First-principles data

Crystal; Space group; Case; Theory; Remark; Result
amorphous In-Ga-Zn oxide (In:Ga:Zn = 1:2:1); -; "O atom (bonded to 2 Ga and 1 Zn; 2.66 Å from the defect) at an O vacancy holding one H (charge -1; as H on metal; the missing O was bonded to 1 In and 2 Ga; nearest metals Ga at 1.9 Å, Ga at 1.9 Å, Zn at 3.0 Å, Ga at 3.1 Å and Ga at 3.2 Å)"; r2SCAN meta-GGA; "such values missed their lab check; a learned potential made the glass; it may ionize in a larger cell; metals trap two of the electrons, and in HSE06 such forms are almost never as stable as charge +1; includes a lasting rearrangement of the glass; the sign means little, as η is near 1"; "oxygen-17 quadrupolar coupling C_Q -5.10 MHz; asymmetry parameter of the nuclear quadrupole interaction 0.93"
cubic ZnS; -; sulfur-on-zinc antisite defect (SZn), charge +1, Cs but nearly C2v symmetry, local vibrational mode: the 2nd highest of 3, an asymmetric S-S-S stretch; r2SCAN meta-GGA; may lie within the host's longitudinal optical band; "harmonic vibrational wavenumber 362 1/cm; ω_harm (64-site cell, 1 k-point) 363 1/cm; harmonic frequency with ³⁴S substituted for the defect's ³²S 359 1/cm"
clean Si(111) 2×2, adatom/rest-atom reconstructed; -; intact adsorbed pyridine, surface concentration Γ = 0.65 nm⁻²; r²SCAN on r²SCAN+rVV10 geometries; the real surface's full reconstruction is left out; ΔE_vac relative to the adsorbate-free surface -0.35 eV
rearranged form of bare monoclinic HfO2(001), then modified (O replaced by S: 11.4 per nm²); -; recoil ejection of HfS from the surface, kick along the outward normal to the group HfS as a whole with ligands that it shared with its neighbours, which has 2 Hf-O, 4 Hf-S and 2 S-Hf bonds to the surface and whose Hf lies 1.36 Å below the highest atom, 1.06 nm² cell at 0 K, one trajectory after a recoil of 19.54 eV; r²SCAN molecular dynamics; -; "maximum retarding force on the recoiling HfS fragment 5.25 eV/Å; upward displacement of the HfS at maximum restoring force 0.660 angstrom; emission angle θ with respect to the surface normal as the HfS comes clear 53 degrees; surface-parallel component of the HfS translational energy at escape 1.85 eV; rovibrational kinetic energy of HfS as it clears the surface 0.29 eV; slab kinetic energy at the moment of HfS escape 3.37 eV"
amorphous indium gallium zinc oxide with an atomic ratio of In:Ga:Zn = 2:3:1; -; "O atom (bonded to 1 In and 2 Ga; 2.80 Å from the defect) at an O vacancy with one H 2.6 Å away (charge -1; as H on metal; the missing O was bonded to 3 In; the metals nearest to the vacant site are In at 1.5 Å, In at 2.0 Å, In at 2.3 Å, Ga at 3.1 Å and Zn at 3.2 Å)"; LAK on r²SCAN geometries; "such values missed their lab check; a learned potential made the glass; metals trap two of the electrons, and in HSE06 such forms are almost never as stable as charge +1; the sign means little, as η is near 1"; oxygen-17 quadrupolar coupling C_Q -4.25 MHz
β-Si3N4(0001) at a coverage of 6.0 F nm⁻² plus 6.0 NH nm⁻²; -; ligand transfer F* + Ga(NMe2)3 → NMe2* + GaF(NMe2)2, which hands NMe2 to a top Si atom (originally bonded to 3 N and 1 F), 1.50 nm^2 surface supercell; r²SCAN+rVV10; not checked against measurements; "E_ads before reaction (negative = bound) -0.69 eV; reaction energy from the separated reactants to the separated products 0.25 eV; final-state energy before desorption, relative to the separated reactants -0.35 eV; desorption energy (E_des) of the gas-phase product 0.60 eV"
amorphous In-Zn oxide (In:Zn = 1:1); -; O atom (bonded to 1 In and 2 Zn at 1.93 to 2.05 Å), defect-free, quenched sample 6; r2SCAN meta-GGA; "such values missed their lab check; a learned potential made the glass"; "oxygen-17 quadrupolar coupling C_Q -2.08 MHz; asymmetry parameter of the nuclear quadrupole interaction 0.53"
monoclinic ZrO2; P21/c; Tc on Zr's site, net spin 3 μB at charge 0 and 2 μB at charge -1; DD-r²SCAN; "from an extrapolated curve; such barriers missed their lab check, and real ones can be far lower"; classical electron-capture energy barrier from the crossing of the configuration-coordinate curves, initial charge 0 0.21 eV